DFT results

| formula | symmetry | method | cell volume per atom [Å3/atom] |
|---|---|---|---|
| CdHg2Zn2Se5 | R3m | PBEsol | 26.1 |